Computed values

At the rev-vdW-DF2 level, bilayer GaS (parallel, AbbA BccB stacking) (notation starts at the bottom, capitals mark anions, charge added by symmetric dual gating, carriers thermalized at 300 K, structure kept fixed) (remark: not checked against measurements; rough if the carriers fill a light pocket) shows an EF relative to the VBM (ps = 3×10¹³ cm⁻²) of 31 meV, an EF relative to the VBM (ps = 1×10¹³ cm⁻²) of 64 meV, an EF relative to the VBM (ps = 0.3×10¹³ cm⁻²) of 96 meV, an EF relative to the CBM (ns = 0.3×10¹³ cm⁻²) of -33 meV, an EF relative to the CBM (ns = 1×10¹³ cm⁻²) of 7 meV and an EF relative to the CBM (ns = 3×10¹³ cm⁻²) of 60 meV.